{"compound": "tetragonal CO₂", "space_group": "No. 136", "method": "r2SCAN+rVV10 shifted to the HSE06 gap", "refractive index at 589 nm (across c)": 1.60, "refractive index at 589 nm (along c)": 1.34, "observed": "CO2 (cubic): refractive index = 1.4 (at 589 nm, solid CO2)"}
{"compound": "triclinic C₃₀H₁₄F₁₀", "space_group": "No. 2", "method": "r2SCAN+rVV10 shifted to the HSE06 gap", "refractive index at 589 nm (at 31° from b)": 1.53, "refractive index at 589 nm (at 34° from a)": 2.00, "refractive index at 589 nm (at 33° from c)": 6.10}
{"compound": "orthorhombic AlBO₃", "space_group": "No. 62", "method": "r2SCAN shifted to the HSE06 gap", "refractive index at 589 nm (along a)": 1.69, "refractive index at 589 nm (along b)": 1.71, "refractive index at 589 nm (along c)": 1.72}
{"compound": "C13H12N2O2", "space_group": "Cc", "method": "r2SCAN+rVV10 shifted to the HSE06 gap", "refractive index at 589 nm (at 33° from c)": 1.71, "refractive index at 589 nm (at 46° from a)": 1.89, "refractive index at 589 nm (along b)": 1.90}
{"compound": "orthorhombic SrNp(PO₄)₂", "space_group": "No. 64", "method": "r2SCAN shifted to the HSE06 gap", "refractive index at 589 nm (along a)": 1.78, "refractive index at 589 nm (along b)": 1.75, "refractive index at 589 nm (along c)": 1.80}
{"compound": "rhombohedral CeTaV₂O₆", "space_group": "No. 146", "method": "r2SCAN+U shifted to the HSE06 gap", "refractive index at 589 nm (across c)": 2.33, "refractive index at 589 nm (along c)": 2.26}
{"compound": "trigonal RbAgRuF₆", "space_group": "No. 149", "method": "r2SCAN shifted to the HSE06 gap", "refractive index at 589 nm (across c)": 1.64, "refractive index at 589 nm (along c)": 1.52}
{"compound": "monoclinic Sm₃SbO₃", "space_group": "No. 12", "method": "r2SCAN shifted to the HSE06 gap", "refractive index at 589 nm (along b)": 3.40, "refractive index at 589 nm (at 12° from a)": 2.93, "refractive index at 589 nm (at 41° from c)": 3.28}
{"compound": "orthorhombic CsNa₂CuO₂", "space_group": "No. 58", "method": "r2SCAN shifted to the HSE06 gap", "refractive index at 589 nm (along a)": 1.89, "refractive index at 589 nm (along b)": 1.88, "refractive index at 589 nm (along c)": 1.86}
{"compound": "triclinic Ba₂V₃HP₆O₂₂", "space_group": "No. 2", "method": "r2SCAN+U shifted to the HSE06 gap", "refractive index at 589 nm (at 17° from c)": 1.70, "refractive index at 589 nm (at 16° from b)": 1.72, "refractive index at 589 nm (at 13° from a)": 1.72}
{"compound": "monoclinic PbGe(PO₄)₂", "space_group": "No. 15", "method": "r2SCAN shifted to the HSE06 gap", "refractive index at 589 nm (at 3° from c)": 1.78, "refractive index at 589 nm (along b)": 1.79, "refractive index at 589 nm (nearly perpendicular to the bc plane)": 1.82}
{"compound": "orthorhombic LaZnInTe₃", "space_group": "No. 63", "method": "r2SCAN+rVV10 shifted to the HSE06 gap", "refractive index at 589 nm (along a)": 4.03, "refractive index at 589 nm (along b)": 3.64, "refractive index at 589 nm (along c)": 3.51}
{"compound": "triclinic RbTl₂TiCl₆", "space_group": "No. 2", "method": "r2SCAN+U+rVV10 shifted to the HSE06 gap", "refractive index at 589 nm (at 40° from a)": 1.89, "refractive index at 589 nm (at 8° from c)": 1.90, "refractive index at 589 nm (at 29° from b)": 1.92}
{"compound": "KCoB4O6F3", "space_group": "P21/c", "method": "r2SCAN+U shifted to the HSE06 gap", "refractive index at 589 nm (along a)": 1.56, "refractive index at 589 nm (along c)": 1.59, "refractive index at 589 nm (along b)": 1.59}
{"compound": "monoclinic Na₂CeYTe₄", "space_group": "No. 10", "method": "r2SCAN+rVV10 shifted to the HSE06 gap", "refractive index at 589 nm (perpendicular to the ab plane)": 2.53, "refractive index at 589 nm (along b)": 2.72, "refractive index at 589 nm (along a)": 2.73}
{"compound": "K3CaCr2O8H", "space_group": "C2/m", "method": "r2SCAN+U shifted to the HSE06 gap", "refractive index at 589 nm (at 20° from c)": 1.81, "refractive index at 589 nm (at 21° from b)": 1.83, "refractive index at 589 nm (nearly perpendicular to the bc plane)": 1.90}
{"compound": "monoclinic Ba₂NpO₂(PO₄)₂", "space_group": "No. 12", "method": "r2SCAN shifted to the HSE06 gap", "refractive index at 589 nm (along b)": 1.71, "refractive index at 589 nm (perpendicular to the bc plane)": 1.72, "refractive index at 589 nm (along c)": 1.78}
{"compound": "monoclinic V₃Ni₅Sb₅", "space_group": "No. 5", "method": "r2SCAN shifted to the HSE06 gap", "refractive index at 589 nm (at 67° from a)": 4.24, "refractive index at 589 nm (along b)": 4.67, "refractive index at 589 nm (at 22° from c)": 5.06}
{"compound": "monoclinic Ba₂BiAmO₆", "space_group": "No. 12", "method": "r2SCAN shifted to the HSE06 gap", "refractive index at 589 nm (along a)": 2.69, "refractive index at 589 nm (along b)": 2.88, "refractive index at 589 nm (perpendicular to the ab plane)": 4.51}
{"compound": "orthorhombic BaSi₆N₈", "space_group": "No. 44", "method": "r2SCAN shifted to the HSE06 gap", "refractive index at 589 nm (along a)": 2.07, "refractive index at 589 nm (along b)": 2.09, "refractive index at 589 nm (along c)": 2.11}
{"compound": "monoclinic KCdCl₂F", "space_group": "No. 11", "method": "r2SCAN+rVV10 shifted to the HSE06 gap", "refractive index at 589 nm (nearly perpendicular to the bc plane)": 1.67, "refractive index at 589 nm (at 4° from c)": 1.70, "refractive index at 589 nm (along b)": 1.74}
{"compound": "monoclinic ZnH₂P₂O₇", "space_group": "No. 15", "method": "r2SCAN shifted to the HSE06 gap", "refractive index at 589 nm (at 47° from c)": 1.60, "refractive index at 589 nm (at 36° from a)": 1.61, "refractive index at 589 nm (along b)": 1.67}
{"compound": "VS3O9", "space_group": "Cc", "method": "r2SCAN+U shifted to the HSE06 gap", "refractive index at 589 nm (at 4° from c)": 0.00, "refractive index at 589 nm (along b)": 0.00, "refractive index at 589 nm (nearly perpendicular to the bc plane)": 1.58}
{"compound": "tetragonal Tb₂O(SeO₃)₂", "space_group": "No. 138", "method": "r2SCAN shifted to the HSE06 gap", "refractive index at 589 nm (across c)": 1.97, "refractive index at 589 nm (along c)": 2.04}